DFT results

Formula & Symmetry & Method & Remark & Result \\
\hline
Cu2GeO3 & Cc & r²SCAN with spin–orbit coupling & The undoped crystal's own electrons and holes change the coefficient by 10 μV/K or more up to 10¹⁸ per cm³ at 300 K, up to 10²⁰ at 600 K and up to 10²¹ at 900 K, and the second set's often at heavier doping and lower temperature too. Those values, of which some even have their sign reversed, hang on the gap, and on giving electrons and holes the same relaxation time. r2SCAN usually makes a gap too narrow. HSE06 gives these bands a gap of 1.53 eV & equilibrium electron-hole pair density of the undoped crystal at 300 K 1.9e+17 cm^-3; equilibrium electron-hole pair density of the undoped crystal at 600 K 1.1e+19 cm^-3; equilibrium electron-hole pair density of the undoped crystal at 900 K 5.4e+19 cm^-3 \\
Sn2SiS4 & P21/c & r²SCAN and r²SCAN+rVV10 & - & static dielectric constant ε0 21.9 \\